Computed values

We ran DFT-r2SCAN on an O atom (bonded to 2 In and 2 Zn; 3.27 Å from the defect) at an O vacancy holding one H (charge -1; as H on metal; the missing O was bonded to 3 In and 1 Zn; nearest metals Zn at 1.9 Å, In at 2.2 Å, In at 2.2 Å, In at 2.8 Å and Zn at 3.5 Å) in amorphous multicomponent oxide with In, Ga and Zn cations in a mole ratio of 2:1:1 (remark: not checked against measurements; a learned potential made the glass; it may ionize in a larger cell; metals trap two of the electrons, and in HSE06 such forms are almost never as stable as charge +1; without the cell's charged background, about 0.2 eV higher per unit of positive charge; with the core hole its sign may differ) and found that its initial-state ΔBE(O 1s) vs. the O mean in the defect-free film is -0.12 eV and its initial-state O 1s core-level shift (CLS) from the same atom's binding energy in the pristine structure is 0.04 eV.